First-principles data

When the reaction RhCl(PF3)2* + SiI3* → Rh(PF3)2* + SiClI3* on Si-terminated MnP-type RhSi(011) (axes b < a < c) is calculated with rev-vdW-DF2 (remark: a reactant or product has no intact minimum; further bonds break past the saddle), the Rh-Cl bond length in the transition state (breaking bond) is 2.76 Å, the d(Cl–Si) at the transition state for the incipient bond is 2.61 Å, the imaginary frequency of the transition state (magnitude, rigid slab) is 107 1/cm and the net atomic Bader charges summed over the adsorbate in the transition state is -0.98 e.

When solid Mo(C5H12N2S)2(CO)4 (C5H12N2S has SMILES CN(C)C(=S)N(C)C) (molecular crystal, space group P-1, 2 formula units per primitive cell) is calculated with PBE0-D4//rev-vdW-DF2 (remark: the same calculation in rev-vdW-DF2 missed its lab check on differences between like compounds), the electronic energy change on sublimation (no vibrational terms) is 158.2 kJ mol⁻¹, the molar enthalpy of sublimation at T = 298 K, taken as the electronic sublimation energy minus 2RT is 153.3 kJ mol⁻¹ and the van der Waals (D4) contribution to the static-lattice sublimation energy is 136.8 kJ mol⁻¹.